First-principles data

| Compound | Case | Method | Remark | Log10 of the net rate per site in s⁻¹, ignoring competing reactions (150 °C) | Log10 of the net rate per site in s⁻¹, ignoring competing reactions (250 °C) | Log10 of the net rate per site in s⁻¹, ignoring competing reactions (350 °C) | Log10 of the net rate per site in s⁻¹, ignoring competing reactions (450 °C) |
|---|---|---|---|---|---|---|---|
| amorphous HfO2 with an OH density of 6.7 per nm², holding the product of O-H* + MoO2Br2 → O-MoO2Br* + HBr | reaction MoO2Br* + H2 → MoHO2* + HBr, supercell area 1.19 nm², p_gas = 10 Pa | transition-state theory on r2SCAN+rVV10 | not checked against measurements; one patch of a glass that a learned potential made | -12.1 | -9.0 | -7.0 | -5.7 |